DFT results

formula & space group & theory & result \\
\hline
GdRbTe4 & P4/nbm & r²SCAN + spin-orbit coupling & μ_orb of Te (spins ∥ [110]) 0.001 μB; μ_orb of Te (spins ∥ [1 −1 0]) 0.004 μB \\
AuPt2V & P4/mmm & r²SCAN + spin-orbit coupling & m_orb(V) for M ∥ [0 1 −0.01] 0.055 μB \\
Al2EuSe2S2 & Cccm & r²SCAN + spin-orbit coupling & orbital moment per Eu atom (M ∥ a) -0.011 μB; orbital moment μ_L of Eu for spins parallel to the c axis -0.006 μB \\
PdCo2Ti2 & P4/mbm & r²SCAN + spin-orbit coupling & orbital moment μ_L of Co for spins parallel to the c axis 0.039 μB \\
Zn4Fe3 & P63/m & r²SCAN + spin-orbit coupling & orbital moment μ_L of Fe for spins parallel to the c axis 0.053 μB; orbital moment per Fe atom (M ∥ a) 0.054 μB \\
Co3Ni2Rh2 & C2/m & r²SCAN + spin-orbit coupling & m_orb(Ni) for M ∥ [1 0 0.06] 0.054 μB; m_orb(Rh) for M ∥ [1 0 0.06] 0.059 μB; μ_orb of Rh (spins ∥ b) 0.064 μB \\
SrMnO3 & C2/c & r²SCAN + spin-orbit coupling & μ_orb of Mn (spins ∥ b) -0.011 μB; m_orb(Mn) for M ∥ [1 0 0.14] -0.011 μB \\
Mn2FeAl & Imm2 & r²SCAN + spin-orbit coupling & μ_orb of Fe (spins ∥ b) 0.041 μB; orbital moment per Fe atom (M ∥ a) 0.040 μB \\